At the r2SCAN level, Sc2MoGa5 in I4mm shows an average Bader volume of Sc of 11.2 Å³, an average Bader volume of Mo of 19.5 Å³ and an average Bader volume of Ga of 18.2 Å³.

According to r2SCAN, SrIn2F8 in C2/m has an average Bader volume of Sr of 16.0 Å³, an average Bader volume of In of 10.5 Å³ and an average Bader volume of F of 12.1 Å³.

According to r2SCAN, Y6P2TeS3 in C2/m has an average Bader volume of Y of 15.6 Å³, an average Bader volume of P of 30.7 Å³, an average Bader volume of Te of 36.5 Å³ and an average Bader volume of S of 28.6 Å³.

According to r2SCAN, MnTi₅Se₁₀ in P-1, triclinic has an average Bader volume of Mn of 11.8 Å³, an average Bader volume of Ti of 9.8 Å³ and an average Bader volume of Se of 28.8 Å³.

At the r2SCAN level, TaVGe in P4/nmm shows an average Bader volume of Ta of 15.8 Å³, an average Bader volume of V of 11.2 Å³ and an average Bader volume of Ge of 18.4 Å³.

At the r2SCAN level, Li(H2SeO3)(HSeO3) in Pc shows an average Bader volume of Li of 3.1 Å³, an average Bader volume of H of 1.4 Å³, an average Bader volume of Se of 14.6 Å³ and an average Bader volume of O of 15.5 Å³.

According to r2SCAN, Ba₂Ca₆Pt in Fm-3m, cubic has an average Bader volume of Ba of 44.6 Å³, an average Bader volume of Ca of 39.5 Å³ and an average Bader volume of Pt of 66.8 Å³.

According to r2SCAN, Gd₃Ni₂Rh₂Si₄ in Immm, orthorhombic has an average Bader volume of Gd of 17.0 Å³, an average Bader volume of Ni of 17.9 Å³, an average Bader volume of Rh of 18.7 Å³ and an average Bader volume of Si of 17.0 Å³.

According to r2SCAN, cesium heptafluoroxenate(VI) in P2₁3, cubic has an average Bader volume of Cs of 36.0 Å³, an average Bader volume of Xe of 11.1 Å³ and an average Bader volume of F of 15.3 Å³.

At the r2SCAN level, Mg2PtSi in P63/mmc shows an average Bader volume of Mg of 6.1 Å³, an average Bader volume of Pt of 35.7 Å³ and an average Bader volume of Si of 19.5 Å³.

At the r²SCAN+rVV10 level, Rb3TlCe3Se8 in R-3m shows an average Bader volume of Rb of 29.4 Å³, an average Bader volume of Tl of 23.6 Å³, an average Bader volume of Ce of 20.5 Å³ and an average Bader volume of Se of 39.3 Å³.

At the r2SCAN level, YSc₄Se₅ in Immm, orthorhombic shows an average Bader volume of Y of 15.3 Å³, an average Bader volume of Sc of 11.8 Å³ and an average Bader volume of Se of 29.7 Å³.

According to r²SCAN+rVV10, C₄H₇GaO₈ in Ibam, orthorhombic has an average Bader volume of Ga of 6.9 Å³, an average Bader volume of H of 2.9 Å³, an average Bader volume of C of 5.6 Å³ and an average Bader volume of O of 16.1 Å³.

At the r2SCAN level, PdSnAs in F-43m, cubic shows an average Bader volume of Pd of 19.0 Å³, an average Bader volume of Sn of 21.4 Å³ and an average Bader volume of As of 22.5 Å³.

At the r2SCAN level, Sc₃ZnGa₃ in C2/m, monoclinic shows an average Bader volume of Sc of 12.6 Å³, an average Bader volume of Zn of 18.6 Å³ and an average Bader volume of Ga of 25.1 Å³.

At the r2SCAN level, YMgCuIn in F-43m, cubic shows an average Bader volume of Y of 16.7 Å³, an average Bader volume of Mg of 6.9 Å³, an average Bader volume of Cu of 25.6 Å³ and an average Bader volume of In of 35.1 Å³.